WHfAg<sub>2</sub>O<sub>6</sub> (R3) / HSE06+BSE / lowest direct exciton binding energy: 0.598 eV / lowest dipole-allowed exciton energy: 3.092 eV / optical reflectance for 589 nm light: 15.62 % / RI at 589 nm: 2.307
AgInGa5 (P4/mmm), +2.4% biaxial strain in the (110) plane / DFT (PBEsol) (remark: doubtful) / energy relative to the unstrained structure: -0.174 meV/atom
Zn<sub>3</sub>Hg<sub>2</sub>Cd<sub>3</sub>S<sub>8</sub> (P3m1) / DFT (PBEsol) / heat of formation: -0.55 eV/atom
monoclinic O₈SSeTe₂ (Cm), +1% strain along [010], no Poisson relaxation / r2SCAN meta-GGA / directional harmonic mean hole mass ⟨1/m<sub>h</sub>*⟩⁻¹: 3.406 m_e / energy relative to the unstrained structure: 0.890 meV/atom / σ (uniaxial, tension positive): 2.281 GPa
Ca<sub>3</sub>BaO<sub>4</sub> (Cmmm) / HSE06 hybrid DFT / calculated density: 4.249 g cm⁻³ / average nearest-neighbor distance ⟨d<sub>NN</sub>⟩: 2.455 Å / unit-cell edge length a: 7.110 Å / unit cell dimension b: 10.02 Å / lattice constant c: 3.527 Å / mean distance between the oxygen site and the 6 closest atoms: 2.506 Å
MoSn2S3Se3 (R3) / r²SCAN+rVV10 / electronic density of states near the Fermi level (within about 0.2 eV): 0.279 states/eV per atom
Al<sub>3</sub>ScBN<sub>5</sub> (Cm) / HSE06 hybrid DFT / calculated bandgap energy: 3.51 eV
Pb3Zn2CdS3Se3 (Cm) / MACE-MPA-0 (machine-learned potential) / heat of formation: -0.52 eV/atom
Pd<sub>6</sub>SiC<sub>2</sub> (P-6) / r2SCAN meta-GGA / calculated density: 9.904 g cm⁻³ / average nearest-neighbor distance ⟨d<sub>NN</sub>⟩: 2.182 Å / unit-cell edge length a: 6.786 Å / lattice constant c: 2.903 Å / mean distance between the palladium site and the 2 closest atoms: 2.149 Å
Ag<sub>3</sub>NiCo<sub>3</sub>Ru (P1), P1 ordering, 40% unlike pairs / DFT (PBEsol) / net spin moment: 0.75 Bohr magnetons per atom
PbFe<sub>7</sub> (I4/mmm) / SCAN+rVV10 / electronic density of states near the Fermi level (within about 0.2 eV): 0.541 states/eV per atom / spin polarization near E<sub>F</sub>: -30.93 % / largest local magnetic moment (spin contribution): 2.654 μ_B
Cr<sub>7</sub>LaO<sub>12</sub> (Im-3) / MACE-MPA-0 (machine-learned potential) / Voigt–Reuss–Hill shear modulus: 85.06 GPa / Young's modulus (Voigt–Reuss–Hill average): 224.1 GPa / second-order elastic constant C<sub>11</sub>: 336.3 GPa / second-order elastic constant C<sub>12</sub>: 139.0 GPa / second-order elastic constant C<sub>44</sub>: 77.02 GPa / ν (Hill average): 0.318
NiCa<sub>3</sub>O<sub>4</sub> (R-3c) / HSE06 hybrid DFT / net spin moment: 0.25 Bohr magnetons per atom
FeCo2Ga3 (P4/mmm) / DFT (PBEsol) / electronic density of states near the Fermi level (within about 0.2 eV): 0.634 states/eV per atom / spin polarization near E<sub>F</sub>: -24.59 % / Voigt–Reuss–Hill shear modulus: 97.39 GPa / Young's modulus (Voigt–Reuss–Hill average): 251.7 GPa / second-order elastic constant C<sub>11</sub>: 284.9 GPa / second-order elastic constant C<sub>12</sub>: 167.7 GPa
Pb4SnSe3Te2 (R3m), +1.5% biaxial strain in the (11-20) plane, other dimensions held / PET-OMat-S (machine-learned potential) (remark: doubtful: the cells may differ in a second way, such as a distortion that only some of them made, so their differences needn't come from the stated change) / energy relative to the unstrained structure: 1.968 meV/atom / average in-plane stress (σ<sub>xx</sub> + σ<sub>yy</sub>)/2 (tensile > 0): 0.840 GPa
Fe<sub>3</sub>Mn<sub>13</sub> (Amm2) / r2SCAN meta-GGA / net spin moment: 3.60 Bohr magnetons per atom
TaCs₃O₂S₂ (Imm2, #44) / HSE06+BSE / lowest direct exciton binding energy: 1.370 eV / lowest dipole-allowed exciton energy: 2.872 eV / refractive index at λ = 589 nm from the Bethe–Salpeter equation: 1.908
MnHg3Se4 (P-43m) / DFT (PBEsol) / heat of formation: -0.21 eV/atom
Ga<sub>2</sub>Cd<sub>3</sub>Sr (P6/mmm) / DFT (PBEsol) / electronic density of states near the Fermi level (within about 0.2 eV): 0.336 states/eV per atom / Voigt–Reuss–Hill shear modulus: 19.86 GPa / Young's modulus (Voigt–Reuss–Hill average): 52.57 GPa / second-order elastic constant C<sub>11</sub>: 75.60 GPa / second-order elastic constant C<sub>12</sub>: 33.45 GPa / second-order elastic constant C<sub>13</sub>: 37.95 GPa
Pb3S2Br2 (C2/m) / DD-PBE0 / calculated bandgap energy: 1.91 eV
Sc<sub>2</sub>S<sub>3</sub> (Fddd), under uniaxial strain of +1.6% in the [001] direction, other dimensions fixed / HSE06 hybrid DFT / average nearest-neighbor distance ⟨d<sub>NN</sub>⟩: 2.556 Å / shortest Sc–neighbor distance in the first coordination shell: 2.549 Å / longest Sc bond length in the first coordination shell: 2.639 Å
CaPt2AlSn (P4/nmm), +2% uniaxial strain along [110] / DFT-LDA / electronic density of states near the Fermi level (within about 0.2 eV): 0.553 states/eV per atom
Ni<sub>5</sub>Au<sub>3</sub> (I-4m2), without spin polarization / DFT (PBEsol) / electronic density of states near the Fermi level (within about 0.4 eV): 1.969 states/eV per atom / total energy minus that of the run with ferromagnetic starting moments: 24.35 meV per Ni atom
MoP<sub>2</sub> (C2/m), uniaxial [001] strain of -1.2% / HSE06 hybrid DFT / volume per atom: 14.2 Å^3/atom